Simulation summary

monoclinic Ge2Ni3Pt3Si (space group Pm) was studied in RPBE, where its cell volume per atom equals 14.2 Å³ per atom.
Within DFT (PBEsol), Cl substituting for P in ThCr2Si2-type LaCo2P2 (space group I4/mmm) (25% Cl) is found to have a unit-cell edge length a of 3.705 Å, a lattice constant c of 11.26 Å, an average nearest-neighbor distance at the 4-coordinate dopant site of 2.360 Å and a per-atom volume change ΔV/V0 of 0.613 %.
The (11-20) surface of AlBAs2 (space group R3m) (9.2 Å film) was studied in SevenNet-l3i5 (machine-learned potential), where its specific surface energy equals 0.39 J/m2.
The (001) surface of rock-salt PbSe (space group Fm-3m) (12.2 Å film) was studied in DFT (PBEsol), where its valence band maximum below the vacuum level equals 4.45 eV.
Within DFT (PBEsol), I_{S} in tetragonal ordered ZnSe0.5S0.5 (space group P-4m2) (1 in every 8 substituted) (remark: doubtful: it includes the strain energy of another functional's geometry) is found to have an energy of substitution of 2.12 eV.
A neutral Pt vacancy (next to 4 Bi, 1 La and 3 Lu) in LuLaPt2Bi2 (space group R3m) (24-atom cell) was studied in DFT (PBE), where its mean density of states in a window of roughly ±0.4 eV centred on EF equals 0.139 states/eV per atom.
Within r2SCAN meta-GGA, orthorhombic C10GeSi12Sn (space group Amm2) is found to have a crystal density of 3.787 g cm⁻³, a mean nearest-neighbor separation of 1.944 Å, a unit-cell edge length a of 10.07 Å, a unit-cell edge length b of 6.172 Å, a lattice constant c of 9.154 Å and a mean bond length at the Ge site for 4-fold coordination of 2.359 Å.
Within PW91, La substituting for Sr in SrAl4 (space group I4/mmm) (1 in 5) (remark: doubtful: it includes the strain energy of another functional's geometry) is found to have an energy of substitution of -0.50 eV.
Within DFT (PBEsol), ilmenite cadmium metastannate (space group R-3) is found to have a unit-cell edge length a of 5.493 Å, a lattice constant c of 14.99 Å, a crystal density of 7.098 g cm⁻³, a mean nearest-neighbor separation of 2.095 Å and a mean bond length at the Sn site for 6-fold coordination of 2.092 Å. When it is measured, a = 5.454, c = 14.968 Å (ilmenite). When CdSnO3 (perovskite type, Pnma) is measured, the density is 7.615 g/cm³ (X-ray cell volume).
HfZr5N8 (space group R-3m) was studied in PET-MAD-S 1.6 (machine-learned potential), where its cell volume per atom equals 13.5 Å³ per atom.
Within DFT-LDA, a trigonal silver gallate(11-20) slab (space group P3m1) (9.3 Å thick film) (remark: doubtful: the cells may differ in a second way, such as a distortion that only some of them made, so their differences needn't come from the stated change) is found to have a specific surface energy of -0.20 J/m2.
Within DFT (PBEsol), an orthorhombic AlCoRu(001) slab (space group Cmcm) (10.6 Å thick film) is found to have a specific surface energy of 2.08 J/m2.
The (010) surface of Te2GeO6 (space group P21/c) (6.9 Å film) was studied in HSE06@PBE, where its E_vac − E_CBM equals 3.66 eV.
orthorhombic B4Fe3Ni (space group Imm2) was studied in DFT-LDA, where its mean density of states in a window of roughly ±0.4 eV centred on EF equals 0.585 states/eV per atom, its spin polarization ratio near the Fermi energy equals -52.05 % and its maximum local spin moment equals 1.454 μB.
monoclinic Mg5O6Zn (space group C2/m) was studied in DFT (PBE), where its unit-cell edge length a equals 13.14 Å, its unit-cell edge length b equals 3.019 Å, its lattice constant c equals 6.032 Å, its crystal density equals 4.033 g cm⁻³, its mean nearest-neighbor separation equals 2.124 Å and its angle β between the conventional lattice vectors a and c equals 103.3 degrees.
orthorhombic Ni3Pd2 (space group Immm) was studied in PET-OMat-S (machine-learned potential), where its bulk modulus equals 181 GPa.